With r²SCAN+D3(BJ), we obtain for Al2B2N3Sb [P3m1] a near-Fermi-level density of states (DOS, window half-width ≈ 0.2 eV) of 0.085 states/eV per atom.

With rSCAN, we obtain for BaPd2CTe [P4mm] a near-Fermi-level density of states (DOS, window half-width ≈ 0.2 eV) of 0.378 states/eV per atom.

With LDA, we obtain for Sn2C3 [R3m] a near-Fermi-level density of states (DOS, window half-width ≈ 0.2 eV) of 0.154 states/eV per atom.

Calculations on Hf2ZrTiN4 [P2/m] (under biaxial strain of -2% in the (100) plane) with PBEsol yield a near-Fermi-level density of states (DOS, window half-width ≈ 0.2 eV) of 0.341 states/eV per atom and an average of the two in-plane principal stresses (tension taken as positive) of -10.48 GPa.

With PBE, we obtain for NiAgIn [P6_3/mmc] (constrained to the NiCuIn lattice) a near-Fermi-level density of states (DOS, window half-width ≈ 0.2 eV) of 0.448 states/eV per atom and a maximum local spin moment of 0.000 Bohr magnetons.

With GFN1-xTB (tight binding), we obtain for ZrPt2Se6 [P-3m1] (+2.4% biaxial strain in the (0001) plane) (remark: doubtful: it relaxed to a cell whose proportions differ from the given one's by over 8%) a near-Fermi-level density of states (DOS, window half-width ≈ 0.2 eV) of 0.847 states/eV per atom, an elastic strain energy of 8.046 meV per atom and an average of the two in-plane principal stresses (tension taken as positive) of 2.411 GPa.

Calculations on Nb4VN5 [I4/mmm] (under biaxial strain of +3% in the (100) plane) with r²SCAN+D3(BJ)-ATM yield a near-Fermi-level density of states (DOS, window half-width ≈ 0.2 eV) of 0.490 states/eV per atom, a spin polarization around the Fermi energy of 23.36 % and a maximum local spin moment of 1.501 Bohr magnetons.

Calculations on CuIn4 [C2/m] with PBEsol yield a near-Fermi-level density of states (DOS, window half-width ≈ 0.2 eV) of 0.441 states/eV per atom.